First-principles data

β-Ga₂O₃, hydrogen-vacancy pair (Hᵢ–Va(Ga)), Ga site, CN = 4 (O), d_avg = 1.84 Å, M = 2 μB (q = +2), 1 μB (q = +1) | DD-r²SCAN (remark: the same atoms are lower as another defect) | mass-weighted displacement ΔQ between the charge states (+2/+1): 7.05 amu^½ Å | largest displacement of an atom between the charge states (+2/+1): 0.70 Å
a-InGaZnO (In:Ga:Zn = 3:2:1), In atom (bonded to 6 O; 2.60 Å from the defect) at interstitial H (charge -1; as a hydroxyl; nearest metals In at 2.6 Å, Zn at 2.6 Å, In at 2.7 Å, Ga at 2.8 Å and Ga at 3.0 Å) | r²SCAN (remark: not checked against measurements; a learned potential made the glass; it may ionize in a larger cell; metals trap two of the electrons, and in HSE06 such forms are almost never as stable as charge +1; without the cell's charged background, about 0.2 eV higher per unit of positive charge; with the core hole its sign may differ) | initial-state In 1s binding-energy shift (relative to its element's mean in the defect-free film): -0.08 eV | initial-state In 1s binding-energy shift (relative to the same atom without the defect): -0.05 eV
Ir(111) surface with a 1/4 ML (2×2) oxygen overlayer in fcc hollow sites, C atom (bonded to H and 2 C, and to O of the surface) of intact adsorbed CpH, adsorbate coverage of 0.98 per nm² | r²SCAN ΔSCF on r²SCAN+rVV10 geometries (remark: its lab check passed, but had no case like this; a bond of the surface opens) | core-level C 1s binding energy (from the Fermi level, calibrated to one measured line): 285.33 eV
NH₂ adsorbates on θ-CuAl₂(101) with Al/Cu termination, surface cell area 1.41 nm² | rev-vdW-DF2 (remark: not checked against measurements; the surface itself rearranges) | mean formation energy per adsorbate (2.8 per nm², against NH3(g) and H2(g)): -0.88 eV | mean formation energy per adsorbate (4.3 per nm², against NH3(g) and H2(g)): -0.88 eV | mean formation energy per adsorbate (5.7 per nm², against NH3(g) and H2(g)): -0.81 eV | mean formation energy per adsorbate (8.5 per nm², against NH3(g) and H2(g)): -0.69 eV | mean formation energy per adsorbate (9.9 per nm², against NH3(g) and H2(g)): -0.65 eV